We ran PBEsol on the band of the symmetric N-H stretch of weakly hydrogen-bonded NH2 bonded to Ga (one mode per cell) at the reacting site after the step N-H* + HfCl4 → N-HfCl3* + HCl on GaN(10-10) fully covered with Ga–NH2 and N–H groups (one adsorbate per top-layer Ga or N) (lateral cell size 1.0 nm²) (remark: not checked against measurements; the product may have lower forms) and found that its infrared intensity (per cell, field normal to the surface) is 8.0 km/mol.
When the band of the Si-O stretch of O bonded to Si and Y (the higher in wavenumber of 2 such; one mode per cell) at the reacting site after the step Y-O-H* + HfCl4 → Y-O-HfCl3* + HCl (earlier: YCp3 binds at O-H and loses Cp as CpH, then H2O replaces the grafted group's Cp with OH, releasing CpH (twice)) on α-cristobalite SiO2(101) with 4.9 single silanols per nm² (1.6 nm² cell) is calculated with PBEsol (remark: not checked against measurements; another conformer than in r2SCAN+rVV10; one OH had gained or lost an atom beforehand, which the equation doesn't show; the product may have lower forms; rough, from few k-points), the infrared intensity (per cell, summed over both in-plane directions) is 200 km/mol.
When the band of the wag of NH2 bonded to Hf and Si (mixed with the twist of NH2 bonded to Hf and Si; the highest in wavenumber of 4 such; one mode per cell) at the reacting site after the step N-H* + HfI4 → N-HfI3* + HI on β-Si3N4(0001) covered with NH2 (6.0 nm⁻²) and NH (6.0 nm⁻²) (lateral cell size 1.5 nm²) is calculated with PBEsol (remark: not checked against measurements; the product may have lower forms), the infrared intensity (per cell, field normal to the surface) is 43 km/mol.
We ran rev-vdW-DF2 on the band of the O-H stretch of OH bonded to two Al (the lower in wavenumber of 2 such; one mode per cell) on amorphous Al2O3 surface with 7.2 OH groups per nm² (lateral cell size 1.1 nm²) (remark: not checked against measurements; one small patch, and a learned potential made the glass) and found that its infrared intensity (per cell, field normal to the surface) is 38 km/mol.
We ran r2SCAN+rVV10 on the band of the Si-H stretch of SiH bonded to three Si (one mode per cell) at the reacting site after the step GeH4(g) → GeH3* + H* (at two bonded surface atoms (bare Si and bare Si)) on otherwise H-covered Si(110) (1.3 nm² cell) (remark: not checked against measurements; the product may have lower forms) and found that its infrared intensity (per cell, field normal to the surface) is 9.2 km/mol.
We ran PBEsol on the band of the antisymmetric C-H stretch of CH3 bonded to C (4 modes per cell) at the reacting site before the step O-AlMe(OiPr)* + H2O → O-Al(OH)(OiPr)* + CH4 (earlier: AlMe2(OiPr) monomer binds at O-H and loses Me as CH4) on amorphous InGaZnO4 surface with 6.9 OH groups per nm² (lateral cell size 1.2 nm²) (remark: not checked against measurements; one small patch, and a learned potential made the glass) and found that its infrared intensity (per cell, field normal to the surface) is 6.5 km/mol.
We ran PBEsol on the band of the skeletal bend at N bonded to two C, Ru and Ti (the lower in wavenumber of 2 such; one mode per cell) at the reacting site after the step Ti(NMe2)4 → Ti(NMe2)3* + NMe2* on Ru(0001) with hcp-site O at one-quarter-monolayer coverage in a (2×2) arrangement (lateral cell size 1.0 nm²) (remark: not checked against measurements; the product may have lower forms) and found that its infrared intensity (per cell, field normal to the surface) is 1.8 km/mol.
We ran PBEsol on the band of the wag of PH2 bonded to Ge (one mode per cell) at the reacting site after the step PH3(g) → PH2* + H* (at the two atoms of one dimer (bare Ge and bare Ge)) on pristine Ge(001)(2×1) (lateral cell size 2.6 nm²) (remark: not checked against measurements; the product may have lower forms) and found that its infrared intensity (per cell, field normal to the surface) is 1.0 km/mol.
When the band of the bend of CH bonded to two C (the 3rd highest in wavenumber of 3 such; one mode per cell) at the reacting site after the step aniline → NHPh* + H* (aniline dissociates at a bond to H) on clean (0001) surface of cobalt (lateral cell size 0.8 nm²) is calculated with rev-vdW-DF2 (remark: not checked against measurements; the product may have lower forms), the infrared intensity (per cell, field normal to the surface) is 2.2 km/mol.
When the band of the less bonded N-H stretch of hydrogen-bonded NH2 bonded to Al (one mode per cell) at the reacting site after the step N-H* + HfCl4 → N-HfCl3* + HCl on AlN(10-10) fully covered with Al–NH2 and N–H groups (one adsorbate per top-layer Al or N) (lateral cell size 0.9 nm²) is calculated with PBEsol (remark: not checked against measurements; the product may have lower forms), the infrared intensity (per cell, field normal to the surface) is 0.3 km/mol.